Ca6CoVN6 in R3 by DFT-r2SCAN (remark: the magnetic order is undecided) -> net spin moment 0.1 μ_B/atom
CrAlZnSe4 in Imma, orthorhombic by DFT-r2SCAN -> formation energy -0.9 eV per atom
WNiZnO6 in P42nm, tetragonal by r2SCAN+U -> crystallographic density Dx 7.36 g cm⁻³, energy above the convex hull of competing phases 167 meV per atom
Bi3ScO6 in R-3 by DFT-r2SCAN -> crystallographic density Dx 7.95 g cm⁻³, energy above the convex hull of competing phases 59 meV per atom, cohesive energy of the solid 4.66 eV per atom
Nb3BiO9 in P21, monoclinic, spin polarization neglected by DFT-r2SCAN -> V/N 13 Å3/atom
CuScI4 in C2/m by r2SCAN+D4 -> elastic shear modulus 10 GPa, modulus of elasticity 25 GPa
Gd2B5 in P21/c by DFT-r2SCAN -> crystallographic density Dx 6.84 g cm⁻³, energy above the convex hull of competing phases -41 meV per atom, cohesive energy of the solid 6.20 eV per atom, DOS at EF 0.16 per eV per atom; vs observed: density = 6.74 g/cm³ (monoclinic)
Sr21B6N20 in Pm, monoclinic by DFT-r2SCAN -> V/N 18 Å3/atom
Ga2BaTe4 in Cccm, orthorhombic by r2SCAN+rVV10 -> crystallographic density Dx 5.35 g cm⁻³, energy above the convex hull of competing phases -47 meV per atom, cohesive energy of the solid 3.55 eV per atom
Ba7Na2Si2S7 in P31m, trigonal by DFT-HSE06 -> calculated Eg 2.0 eV
zirconium diselenide (ZrSe2) in P-3c1, trigonal by optB86b-vdW -> formation energy -1.4 eV per atom
lithium cuprate (Li2CuO2) in Immm, orthorhombic by r2SCAN+U+rVV10 -> crystallographic density Dx 3.78 g cm⁻³, energy above the convex hull of competing phases -44 meV per atom; vs observed: density = 3.68 g/cm³ (single crystal, X-ray diffraction)